DFT results

DFT (PBEsol) predicts that PdBiSe (No. 198) has an electronic DOS in a window of about ±0.4 eV centered on the Fermi energy of 0.412 states/eV per atom.
DFT (LDA) predicts that Nb₃Ru₅Ni₄ (No. 47) has an electronic DOS in a window of about ±0.4 eV centered on the Fermi energy of 0.861 states/eV per atom.
SCAN predicts that Ti₅TaRu₆ (No. 65) ((100) biaxial strain, ε = -3%) has an electronic DOS in a window of about ±0.4 eV centered on the Fermi energy of 0.410 states/eV per atom.
DFT (PBEsol) gives Mg₂Al (No. 62) an electronic DOS in a window of about ±0.4 eV centered on the Fermi energy of 0.393 states/eV per atom and a relative total energy (C2/c phase taken as zero) of 11.96 meV atom⁻¹.
DFT (r2SCAN) gives Ge₅Si₅C₄ (No. 160) (at 4 gigapascals) an electronic DOS in a window of about ±0.4 eV centered on the Fermi energy of 0.165 states/eV per atom.
DFT (r2SCAN) predicts that Ta₅CoRu₅Pt (No. 44) (+4.5% shear deformation between [010] and [001]) has an electronic DOS in a window of about ±0.4 eV centered on the Fermi energy of 0.697 states/eV per atom, an elastic strain energy of 10.07 meV atom⁻¹ and a shear stress component of 4.807 GPa.
DFT (PBEsol) predicts that ZnTi2O4 (Cmcm) (on the lattice of ZnAl2O4) has an electronic DOS in a window of about ±0.4 eV centered on the Fermi energy of 0.339 states/eV per atom.
DFT (r2SCAN) gives Cu₅AuAg₂In₆Sn₂ (No. 42) ((010) biaxial strain, ε = +2.4%) an electronic DOS in a window of about ±0.4 eV centered on the Fermi energy of 0.300 states/eV per atom and an avg. in-plane stress (+ = tension) of 2.114 GPa.
MGGAC predicts that CaCu₂O₃ (No. 59) ((001) biaxial strain, ε = +0.5%) has an electronic DOS in a window of about ±0.4 eV centered on the Fermi energy of 0.284 states/eV per atom.
DFT (PBEsol) gives Ni₅B₂ (No. 65) (non-spin-polarized) an electronic DOS in a window of about ±0.4 eV centered on the Fermi energy of 0.995 states/eV per atom and a relative energy E_rel (FM-initialized state taken as zero) of 1.88 meV per Ni atom.
r2SCAN+rVV10 predicts that TiMo₂ (No. 194) (in the TiCr₂ lattice) has an electronic DOS in a window of about ±0.4 eV centered on the Fermi energy of 0.658 states/eV per atom.
DFT (LDA) predicts that Al₃Sb₂As (No. 63) has an electronic DOS in a window of about ±0.4 eV centered on the Fermi energy of 0.357 states/eV per atom.
DFT (PBEsol) gives Sr₂Cu₂BiSb (No. 115) an electronic DOS in a window of about ±0.4 eV centered on the Fermi energy of 0.075 states/eV per atom, a Voigt–Reuss–Hill shear modulus of 19.63 GPa, a Hill-averaged Young's modulus of 52.10 GPa, a stiffness matrix element C11 of 76.71 GPa, a stiffness matrix element C12 of 53.17 GPa and a stiffness matrix element C13 of 20.72 GPa.
DFT (r2SCAN) predicts that InSnCu2 (P-3m1) (P-3m1 order with 50% unlike pairs) has an electronic DOS in a window of about ±0.4 eV centered on the Fermi energy of 0.325 states/eV per atom.
DFT (r2SCAN) predicts that Ir₂Pt₂Ni₃Al₇ (No. 123) has an electronic DOS in a window of about ±0.4 eV centered on the Fermi energy of 0.317 states/eV per atom, a Voigt–Reuss–Hill shear modulus of 81.34 GPa, a Hill-averaged Young's modulus of 215.4 GPa, a stiffness matrix element C11 of 301.8 GPa, a stiffness matrix element C12 of 139.3 GPa and a stiffness matrix element C13 of 181.4 GPa.
DFT (r2SCAN) gives Sb5Ga3N4As4 (R3m) an electronic DOS in a window of about ±0.4 eV centered on the Fermi energy of 0.243 states/eV per atom.